First-principles data

- bare diamond(100), with symmetric dimers (2×1), Cl atom (bonded to Hf; Cl-Hf 2.35 Å) of intact adsorbed HfCl4, coverage 0.99 per nm²: r2SCAN ΔSCF on r2SCAN+rVV10 geometries (remark: its lab check passed, but had no case like this; a lower magnetic state wasn't used) core-level Cl 2p3/2 binding energy (from the vacuum level of the adsorbate-free surface, calibrated to one measured line) 204.17 eV
- isolated Al adatom at the B-type step (triangular microfacet) on Ag(111): r2SCAN+rVV10 (remark: this method missed its lab check on barriers; the adatom is metastable, as it's lower once it enters or rearranges the surface) hopping barrier on the upper terrace 0.038 eV, hopping barrier along the step's foot 0.279 eV, barrier for descending the step by a hop, from its upper edge 0.429 eV, Ehrlich-Schwoebel barrier by a hop (descent saddle less terrace saddle) 0.381 eV, barrier for descending the step by exchange, from its upper edge 0.001 eV, Ehrlich-Schwoebel barrier by exchange (descent saddle less terrace saddle) -0.046 eV
- gas-phase dissociative ionization e⁻ + Cu(nacnac)(OH2) → Cu(nacnac)⁺ + H2O + 2 e⁻, nacnac: N,N'-dimethyl-2,4-pentanediiminato: B2GP-PLYP-D3(BJ)//ωB97X-D3(BJ) (remark: not checked against measurements; spin-contaminated) thermochemical threshold energy at 0 K 7.13 eV
- bare TiN(100) surface, surface Ti atom (bonded to 5 N, and to O of the adsorbate; 0.2 Å above the adsorbate-free surface's top heavy atom) beside intact adsorbed HCHO, at a coverage of 0.86/nm²: RPBE ΔSCF on r2SCAN+rVV10 geometries (remark: its lab check passed, but had no case like this; its calibration, in a metal, may not carry over) core-level Ti 2p3/2 binding energy (from the Fermi level, calibrated to one measured line) 455.40 eV
- gaseous HfMe4, name: tetramethylhafnium: binary-encounter-Bethe (BEB) theory on G0W0 levels//ωB97X-D3(BJ) (remark: not checked against measurements) total electron-impact ionization cross section at 10 eV 0.148 Å², total electron-impact ionization cross section at 12 eV 1.16 Å², total electron-impact ionization cross section at 15 eV 3.47 Å², total electron-impact ionization cross section at 20 eV 8.03 Å², total electron-impact ionization cross section at 30 eV 14.0 Å², total electron-impact ionization cross section at 50 eV 18.2 Å²
- trigonal LiNbO3, Mn_Li: DD-RSH-CAM (remark: this method missed its lab check on levels) zero phonon line (electron capture at charge +2) 3.36 eV, relaxation energy (electron capture at charge +2) 1.79 eV, mean phonon energy (electron capture at charge +2) 70 meV, lower bound on the Huang Rhys factor (electron capture at charge +2) 25.5, classical barrier to nonradiative capture (electron capture at charge +2) 0.34 eV, emission peak if radiative (electron capture at charge +2) 1.57 eV
- Si(100)-(2×1) with two H atoms per dimer, one at each end, surface Si atom (bonded to 2 Si, and to O and Cl of the adsorbate; 0.6 Å above the adsorbate-free surface's top heavy atom) beside intact adsorbed MoOCl4, at a coverage of 0.85/nm²: r2SCAN on r2SCAN+rVV10 geometries (remark: partly dissociated, with a bond stretched by over 18%; at best metastable, as a reacted form is lower; a bond of the surface opens) Bader charge of Si (ground state) 1.25 e, Bader charge of Si (with the core hole, counting its charge) 0.58 e
- hydroxylated α-Al2O3(0001) (15.3 bridging OH/nm²), band of the bend of OH bonded to two Al (the 3rd highest in wavenumber of 3 such; one mode per cell) at the reacting site before the step O-H* + Si(nPr)Cl3 → O-Si(nPr)Cl2* + HCl, cell covering 1.4 square nanometres: GGA-PBEsol (remark: such values missed their lab check in r2SCAN+rVV10; less sure, as it couples to atoms that were held) harmonic wavenumber 736 cm-1
- the gas-phase protolysis TaH2Cp2I + HI → TaHCp2I2 + H2: ωB97X-D3(BJ) reaction entropy at 298 K and 1 bar -18.1 J/(mol K), zero-point contribution to the reaction enthalpy -5.2 kJ/mol
- amorphous In-Ga-Zn oxide (In:Ga:Zn = 1:1:4), Zn atom (bonded to 3 O; to 4 O without the defect; 2.24 Å from the defect) at an O vacancy (charge 0; the missing O was bonded to 1 Ga and 2 Zn; nearest metals Ga at 1.5 Å, Zn at 1.7 Å, Zn at 2.2 Å, Zn at 3.1 Å and Zn at 3.2 Å): LAK on r2SCAN geometries (remark: such values missed their lab check; a learned potential made the glass) quadrupole coupling C_Q of ⁶⁷Zn 40.3 MHz
- Ge vacancy near the interface of pseudomorphic Si on Si0.75Ge0.25(001), interface 1, 2.1 Å into Si0.75Ge0.25, 4×Si coordination: HSE06 (remark: one site in one model) net spin moment (charge state -1) 1 μB, shortest distance across the vacancy, Si-Si (charge state -1) 2.77 Å, largest Hirshfeld spin of one atom, on Si (charge state -1) 0.28 μB
- galena (PbS) (space group Fm-3m), interstitial K: HSE06 (remark: a lower state may be missing; this method missed its lab check) highest stable charge 1 e, lowest stable charge 0.00 e